Simulation summary

We ran DFT-HSE06 on an yttrium-on-hafnium substitution (Y<sub>Hf</sub>) in ferroelectric orthorhombic HfO<sub>2</sub> (charge +1, spin 1, about C1 symmetry, nucleus: O with 2 Hf at 2.11 to 2.14 Å, 1 O at 2.32 Å and 1 Y at 2.37 Å, 4.39 Å from the atom with the most spin) (remark: a lower, rearranged state exists; the defect's images may have set the spin's place; the electron may be partly the host's own) and found that its ¹⁷O Fermi contact term is -26.9 MHz, its ¹⁷O anisotropic hfi parameter (A∥ − a)/2 is -45.6 MHz, its C<sub>Q</sub>(¹⁷O) is -9.68 MHz, its electric field gradient asymmetry parameter is 0.13, its integrated spin magnetization in the atom's Voronoi volume is 0.580 electrons and its PAW-sphere s spin population of the atom is 0.011 electrons.